Simulation summary

Task: estimate the DFT-r2SCAN result for ZnSnP$_2$ (#115) (-1% biaxial strain parallel to (001)).
Answer: a 3.962 Å, unit-cell edge length c 5.686 Å, density 4.577 g/cc, ⟨d$_{NN}$⟩ 2.404 Å, shortest P nearest-neighbour distance 2.367 Å and distance from phosphorus to the furthest atom in its first coordination sphere 2.514 Å
Measurements on unstrained ZnSnP2 (chalcopyrite, I-42d) find a density of 4.52 g/cm³ (298 K, X-ray).

Task: estimate the DFT-r2SCAN result for Cu2ZnHfSe4 (I-42m) (remark: doubtful).
Answer: harmonic average of the effective mass of holes over crystal directions 1.604 m_0

Task: estimate the TASK result for Ba$_4$SSe$_3$ (#47) (remark: doubtful).
Answer: CBM effective mass 0.43 m_0

Task: estimate the SOGGA result for MgZn$_2$Be$_3$As$_3$H$_3$ (#146).
Answer: V/N 12.3 Å³/atom

Q: What does MACE-MPA-0 (machine-learned potential) give for Au$_2$AgAl (#166)?
A: The bulk modulus K is 84 GPa.

Q: What does DFT-PBEsol give for Sn$_5$C (#187)?
A: The lowest Γ-point phonon frequency excluding acoustic modes (imaginary reported as negative) is 14.51 cm^-1.

Task: estimate the PET-OMAD-S+D3(BJ) (machine-learned potential) result for Sr$_2$ZnNBi (#11).
Answer: bulk modulus K 50 GPa

Q: What does MACE-MPA-0 (machine-learned potential) give for NbCoGa$_2$ (#123) (-3% [100] uniaxial strain) (remark: without LO-TO splitting)?
A: The maximum zone-center phonon frequency (no LO-TO splitting) is 230 cm^-1.

Q: What does vdW-DF3-opt1 give for RuCu$_3$Al$_4$ (#65) (remark: doubtful: it includes the strain energy of another functional's geometry)?
A: The E$_{form}$ is -0.36 eV per atom.

Task: estimate the DFT-HSE06 result for SrHfV$_2$O$_8$ (#12) (-1.5% [001] uniaxial strain).
Answer: calculated E$_g$ (direct) 4.719 eV

Q: What does DFT-PBEsol give for Y$_2$WN$_4$ (#70)?
A: The shear sound speed (polycrystalline) is 2.788 km/s and the Debye characteristic temperature from elastic data is 381.0 K.

Q: What does r²SCAN+D3(BJ) give for Sn$_4$TiS$_4$Se$_6$ (#156) (+2.25% biaxial strain parallel to (0001))?
A: The lowest Γ-point phonon frequency excluding acoustic modes (imaginary reported as negative) is 13.25 cm^-1.

Task: estimate the DFT-PBEsol result for SrPdCuZn (#160).
Answer: electronic density of states near the Fermi level (within about 0.2 eV) 0.429 states/eV per atom, mean Fermi speed 6.613 10⁵ m/s, G$_H$ 25.88 GPa, Young's modulus E in the Hill approximation 67.48 GPa, C$_{11}$ 126.7 GPa and C$_{12}$ 54.26 GPa

Task: estimate the DFT-HSE06 result for Rb$_2$SeO$_2$F$_4$ (#139).
Answer: calculated E$_g$ 5.38 eV

Task: estimate the DFT (LDA) result for HgCdSSe (#186).
Answer: E$_{form}$ -0.40 eV per atom

Task: estimate the DFT-r2SCAN result for SnPbAuI7 (P1).
Answer: a 4.659 Å, b lattice parameter 7.613 Å, unit-cell edge length c 12.42 Å, density 5.743 g/cc and ⟨d$_{NN}$⟩ 2.881 Å

Q: What does DFT-r2SCAN give for Ga2Al3As5 (Cm) (-0.8% uniaxial strain along [100])?
A: The E$_{strained}$ − E$_{unstrained}$ is 0.620 meV/atom and the uniaxial normal stress (compression negative) is -1.089 GPa.

Task: estimate the DFT-r2SCAN result for MgGaAlSe2Te2 (P1).
Answer: static dielectric constant ε$_0$ 8.9

Q: What does LAK give for PbRuTeO$_6$ (#149) (10 GPa)?
A: The max. atomic spin moment m$_s$ is 1.514 Bohr magnetons.

Task: estimate the DFT-r2SCAN result for Mg$_3$CaO$_4$ (#65).
Answer: V/N 10.5 Å³/atom

Task: estimate the PBEsol+SOC result for CoGa (#198).
Answer: electronic density of states near the Fermi level (within about 0.2 eV) 0.956 states/eV per atom, max. atomic spin moment m$_s$ 0.465 Bohr magnetons and magnitude of the largest atomic orbital magnetic moment 0.029 Bohr magnetons

Task: estimate the DFT-PBEsol result for BaMgIn2 (Fm-3m).
Answer: lowest Γ-point phonon frequency excluding acoustic modes (imaginary reported as negative) 71.49 cm^-1

Task: estimate the DFT-r2SCAN result for NaSrLaBr$_6$ (#143).
Answer: lowest Γ-point phonon frequency excluding acoustic modes (imaginary reported as negative) 52.82 cm^-1, average high-frequency dielectric constant 3.692, long-wavelength index of refraction (isotropic average) 1.921 and extraordinary minus ordinary refractive index 0.043

Task: estimate the DFT-PBEsol result for HfNbMo2 (P4/mmm).
Answer: lowest Γ-point phonon frequency excluding acoustic modes (imaginary reported as negative) 106.2 cm^-1, basal-plane resistivity due to electron-phonon scattering at 300 K 11.91 μΩ-cm, 300 K lattice-scattering resistivity along c 12.05 μΩ-cm, electron-phonon coupling constant λ 0.619 and conduction-electron mean free path at 300 K 5.634 nm